| Crystal | Theory | Remark | d_min(adatom–Cu) at the saddle point of the lowest-energy hopping path [Å] | Height above the topmost atom of the clean surface at the saddle point of the lowest-barrier hop [Å] | Bader partial charge at the lowest-barrier hop's transition state [e] | Adatom local spin magnetic moment, magnitude, by Hirshfeld analysis at the saddle of the minimum-barrier hop [Bohr magnetons] |
|---|---|---|---|---|---|---|
| Ru monomer on Cu(100) with a quarter of the first-layer atoms replaced by In | r2SCAN+rVV10 | the added element's arrangement is assumed | 2.32 | 1.38 | -0.07 | 2.40 |